DFT-r2SCAN predicts that cubic W₆OsBe (Pm3̄) has a density of 17.95 g/cm³, a cohesive energy of 7.33 eV/atom and a states at Fermi level of 0.71 per eV per atom.

DFT-r2SCAN gives hexagonal EuNi₄Cu (P6/mmm) a density of 8.96 g/cm³, an energy above competing phases of 0 meV/atom, a cohesive energy of 4.24 eV/atom and a states at Fermi level of 1.06 per eV per atom.

r2SCAN+D4 predicts that monoclinic GeCl₄ (P2₁/c) has a density of 2.43 g/cm³ and an energy above competing phases of -339 meV/atom.

r2SCAN+rVV10 gives tetragonal InPaF₈ (P4̄) a density of 6.97 g/cm³ and a cohesive energy of 5.22 eV/atom.

DFT-r2SCAN predicts that corundum-type V2O3 (R-3c) has a density of 5.02 g/cm³, an energy above competing phases of -35 meV/atom, a cohesive energy of 6.22 eV/atom and a states at Fermi level of 0.37 per eV per atom. In the lab, V2O3 (R-3c) shows a density of 4.87 g/cm³ (corundum, given as specific gravity) and a cohesive energy of 6.21 eV per atom (heats of formation).

r2SCAN+rVV10 gives KNaLa2O4 (Pmma) a density of 4.79 g/cm³ and a cohesive energy of 5.59 eV/atom.

r2SCAN+U gives rhombohedral AlMo(BO₃)₂ (R3̄) a density of 4.44 g/cm³ and an energy above competing phases of -6 meV/atom.

r2SCAN+rVV10 gives monoclinic NaNbV₂O₈ (P2₁/m) a density of 3.72 g/cm³, an energy above competing phases of 24 meV/atom and a cohesive energy of 6.01 eV/atom.

DFT-r2SCAN gives tetragonal K₃VO₄ (I4̄2m) a density of 2.60 g/cm³ and a cohesive energy of 4.64 eV/atom.

DFT-r2SCAN predicts that orthorhombic WRe₃Co₂B₃ (Amm2) has a density of 15.52 g/cm³, an energy above competing phases of 191 meV/atom, a cohesive energy of 6.62 eV/atom and a states at Fermi level of 0.69 per eV per atom.

DFT-r2SCAN gives cubic RhSn₄ (Im3̄m) a density of 7.62 g/cm³, an energy above competing phases of 288 meV/atom, a cohesive energy of 3.65 eV/atom and a states at Fermi level of 0.61 per eV per atom.

r2SCAN+U predicts that monoclinic LiCo₂O₄ (C2/c) has a density of 4.96 g/cm³ and an energy above competing phases of 6 meV/atom.

r2SCAN+U gives Mn2F5 (C2/c) a density of 3.73 g/cm³ and an energy above competing phases of 31 meV/atom. In experiments on Mn2F5 (phase not stated), the density is 3.93 g/cm³ (powder, X-ray density from the cell, X-ray diffraction).

DFT-r2SCAN gives trigonal W₃Re₃Si₂N₆ (P3m1) a density of 13.06 g/cm³, an energy above competing phases of 36 meV/atom, a cohesive energy of 6.66 eV/atom and a states at Fermi level of 0.23 per eV per atom.

DFT-r2SCAN gives orthorhombic La₂ThAl₃ (Cmcm) a density of 5.67 g/cm³, an energy above competing phases of 49 meV/atom, a cohesive energy of 4.48 eV/atom and a states at Fermi level of 0.77 per eV per atom.

r2SCAN+U predicts that LiFeCrO4 (Pmn21) has a density of 4.35 g/cm³, an energy above competing phases of 87 meV/atom and a states at Fermi level of 0.22 per eV per atom.

DFT-r2SCAN gives tetragonal Cs₄Pb₄Sn₅ (I4mm) a density of 5.32 g/cm³, an energy above competing phases of 6 meV/atom and a cohesive energy of 2.64 eV/atom.

DFT-r2SCAN predicts that CsK2LiSe4 (I4/mcm) has a density of 3.11 g/cm³, an energy above competing phases of 65 meV/atom and a cohesive energy of 2.83 eV/atom.

DFT-r2SCAN predicts that tetragonal Li₂UPd₂ (I4/mmm) has a density of 8.90 g/cm³, an energy above competing phases of 72 meV/atom, a cohesive energy of 3.70 eV/atom and a states at Fermi level of 0.65 per eV per atom.

DFT-r2SCAN predicts that hexagonal LaZn₃As₃ (P6₃/mmc) has a density of 5.90 g/cm³, an energy above competing phases of 11 meV/atom and a cohesive energy of 3.13 eV/atom.

DFT-PBE gives hexagonal Sc₃Ni₃AsP₂ (P6̄2m) a density of 5.68 g/cm³, an energy above competing phases of 33 meV/atom, a cohesive energy of 5.18 eV/atom and a states at Fermi level of 0.29 per eV per atom.

r2SCAN+rVV10 predicts that monoclinic BeSnF₄ (P2₁/m) has a density of 4.07 g/cm³, an energy above competing phases of 7 meV/atom and a cohesive energy of 4.79 eV/atom.

DFT-PBE predicts that Cu3Au-type Mn₃Rh has a density of 8.87 g/cm³, an energy above competing phases of 33 meV/atom, a cohesive energy of 4.46 eV/atom and a states at Fermi level of 0.83 per eV per atom.

DFT-r2SCAN gives orthorhombic Zr₈FeIr₃ (C222) a density of 9.38 g/cm³, an energy above competing phases of 52 meV/atom, a cohesive energy of 6.51 eV/atom and a states at Fermi level of 0.79 per eV per atom.